DFT results

With r²SCAN, we obtain for ScPtBi (space group P4/nmm, no. 129) a magnetic moment per atom of 0.00 Bohr magnetons per atom. With r²SCAN, we obtain for Eu3Si4P6 (space group P21/m) (remark: the magnetic order is undecided) a magnetic moment per atom of 1.61 Bohr magnetons per atom. Calculations on Sr4N2IBr (space group R-3m) with r2SCAN+rVV10 yield a magnetic moment per atom of 0.00 Bohr magnetons per atom. Calculations on CaY2BeO5 (space group P21/c) with r²SCAN yield a magnetic moment per atom of 0.00 Bohr magnetons per atom.